First-principles data

formula & system & functional & remark & energy relative to the bulk rock salt (Fm-3m) phase and free H2O at 0 K [meV per cation] \\
\hline
a free-standing (110) film of 10 cation layers cut from rock salt (Fm-3m) MgO & 2×2 cell, with 7 H2O taken up on each face per 50 Å² cell & r2SCAN on r2SCAN+rVV10 geometries & not checked against measurements & -170.3 \\